Simulation summary

PBEsol on r2SCAN+rVV10 geometries gives perovskite SrTiO3 with 1 Al for Ti and 1 Ta for Ti in 4 formula units (lowest arrangement found, stress-free, space group P4/m, pseudocubic axes a ≤ b ≤ c) (remark: not checked against measurements) an average Born effective charge of O along the a axis of -2.87 e, a bb component of the Born effective charge tensor averaged over O sites of -2.87 e and an average Born effective charge of O along the c axis of -2.92 e.